AgLi2Sb (space group Cmcm, #63) by PBE+D3(BJ) (remark: doubtful: the gap is so narrow that the bands may be inverted) -> hole effective mass (harmonic mean over directions) 0.143 m₀
CsO4Rb7 (space group R3m, #160) by PBEsol (remark: doubtful) -> hole effective mass (harmonic mean over directions) 4.453 m₀
Al4AsPSb2 (space group Cm, #8) by revPBE+D3 -> hole effective mass (harmonic mean over directions) 0.232 m₀, formation energy referenced to the Cm phases of Al2AsSb and Al2PSb 1.814 meV atom⁻¹
AgAuK4Sb2 (space group C2/m, #12) by SCAN -> hole effective mass (harmonic mean over directions) 1.276 m₀